Simulation summary

Compound; Symmetry; Case; Theory; Remark; Work function [eV]
WNi3Zn2; P4/mmm; (110) surface, 5.6 Å film; vdW-DF-cx; -; 4.7
MgIn6Sn2; P-3m1, trigonal; (0001)-oriented surface, 9.9 Å film; r²SCAN; -; 3.8
Li2ZnSi; P6_3/mmc, hexagonal; (0001)-oriented surface, 12.2 Å film; PBEsol; doubtful; 2.3
SrPt2Ge; P6_3/mmc, hexagonal; (10-10)-oriented surface, 11.3 Å film; HSE06; -; 3.8
TaNbPd; P4/nmm, tetragonal; (1 0 0)-oriented surface, 4.9 Å film; WC; -; 3.7
MgAg8In2; C2/m, monoclinic; (1 0 0)-oriented surface, 21.5 Å film; PBEsol; -; 4.2
dinickel boride; Fm-3m, cubic; (3 1 1)-oriented surface, 8.7 Å film; HSE06; -; 4.4
Ca2ScPd3; P4/mmm, tetragonal; (1 0 1)-oriented surface, 9.6 Å film; r²SCAN+SOC; -; 3.3
La2BiTe; R-3m, rhombohedral; (11-20)-oriented surface, 9.2 Å film; HSE06; -; 3.1
Hf4VC5; I4/mmm; (001) surface, 11.2 Å film; r²SCAN; -; 3.9
Sc3As2; Pnma, orthorhombic; (0 1 0)-oriented surface, 5.8 Å film; HSE06; -; 3.6
Mo2RhNi; I4/mmm, tetragonal; (1 0 0)-oriented surface, 5.6 Å film; r²SCAN; -; 4.4